When monoclinic titanium triselenide (P2₁/m) is calculated with r2SCAN+D3(BJ), the volume is 21.6 A^3/atom.